Ru3PtNi8 (space group #12)
functional: DFT (PBEsol)
average distance from the Ru site to its 12 nearest neighbors: 2.541 angstrom

RuCoNi2 (space group #12)
functional: DFT-LDA
average distance from the Ru site to its 12 nearest neighbors: 2.485 angstrom